Simulation summary

According to r²SCAN, Cu2MgSiSe3S (Pmn2_1, no. 31) has a D_calc of 4.42 g/cm3, a formation energy ΔE_cp relative to the most competing phases of 13 meV atom⁻¹ and an atomisation energy per atom of 3.78 eV atom⁻¹.
At the r²SCAN level, Mg2Si2As3P (C2, no. 5) shows a D_calc of 3.30 g/cm3, a formation energy ΔE_cp relative to the most competing phases of 2 meV atom⁻¹ and an atomisation energy per atom of 3.54 eV atom⁻¹.